Simulation summary

| crystal | space group | system | experiment | method | energy of formation [eV/atom] |
|---|---|---|---|---|---|
| orthorhombic Pt2TiGe | Imm2 | no spin | - | r2SCAN meta-GGA | -0.73 |
| orthorhombic CoPd2Se2 | Ibam | - | - | r2SCAN meta-GGA | -0.25 |
| orthorhombic NiNb2N4 | Pmc21 | - | - | r2SCAN meta-GGA | -0.66 |
| cubic Sr3GeO4 | Pa-3 | - | - | r2SCAN meta-GGA | -2.64 |
| Ba2(AsO4)F | C2/m | - | - | r2SCAN meta-GGA | -2.81 |
| tetragonal BeNiHfS4 | I4/mcm | - | - | r²SCAN+rVV10 | -0.99 |
| triclinic K8SrCaW4ReO20(AsO4) | P1 | - | - | r2SCAN meta-GGA | -2.36 |
| orthorhombic FeSnN2 | Pna21 | - | - | r2SCAN meta-GGA | 0.14 |
| orthorhombic SrV3NSe4 | Pmmn | - | - | r2SCAN meta-GGA | -1.30 |
| monoclinic HoCoFeCl7 | C2 | - | - | r²SCAN+U+rVV10 | -1.72 |
| monoclinic Ti2SnO6 | P2/c | - | - | r²SCAN+rVV10 | -2.88 |
| orthorhombic BaZn3O4 | C2221 | - | - | r2SCAN meta-GGA | -1.88 |
| tetragonal Pt3HgCd2 | P4/nmm | - | - | r2SCAN meta-GGA | -0.24 |
| triclinic ZrF4 | P-1 | no spin | ZrF4 (C2/c): formation enthalpy -1912.5 kJ/mol (298 K) | r²SCAN+rVV10 | -3.98 |
| Y5C3P | C2/m | - | - | r2SCAN meta-GGA | -0.72 |
| orthorhombic AgPdNbO4 | Ama2 | - | - | r2SCAN meta-GGA | -1.60 |